Simulation summary

Crystal & Case & Method & Remark & ΔEB(Al 2p3/2) relative to the substrate line [eV] \\
\hline
am-Al2O3 with a surface OH concentration of 7.2 per nm² & surface Al atom (bonded to 5 O, and to N of the adsorbate; 1.8 Å below the adsorbate-free surface's top heavy atom) beside intact adsorbed SiH2(NMe2)2, adsorbate coverage of 0.90 per nm² & HSE06 ΔSCF on r²SCAN+rVV10 geometries & its lab check passed, but had no case like this; one small patch, and a learned potential made the glass; the surface is metastable, as it has a lower form & 0.60 \\